Calculated properties

Formula; Space group; Theory; Result
Bi₂MgCrO₆; P1̄; HSE; computed energy band gap 1.14 eV
RhPdZnGa; P4mm; r²SCAN; "Rh 4d PDOS per atom integrated over occupied states 8.6; band center ε_4d − E_F of occupied Rh states -2.91 eV; Pd 4d PDOS per atom integrated over occupied states 9.4; band center ε_4d − E_F of occupied Pd states -3.78 eV; Zn 3d PDOS per atom integrated over occupied states 10; band center ε_3d − E_F of occupied Zn states -7.61 eV"